[r²SCAN] TiIn2Sn (space group Pbam): formation energy = -0.20 eV/atom
[r²SCAN] Pd₆NiCa (space group No. 225): formation energy = -0.22 eV/atom
[r²SCAN+rVV10] ScAs3S6 (space group P-1): formation energy = -0.64 eV/atom
[r²SCAN+U] AgVF5 (space group C2/c): formation energy = -2.51 eV/atom